First-principles data

crystal  system  method  shortest In_ads–Sb_surf bond distance [Å]  shortest C_ads–Ga_surf bond distance [Å]
InMe3 adsorbed on bare GaSb(110)  coverage 0.63 per nm², reacted: split into InC2H6 (on Sb) and CH3 (on Ga), 1 In-C bond opened  r2SCAN+rVV10  2.82  1.98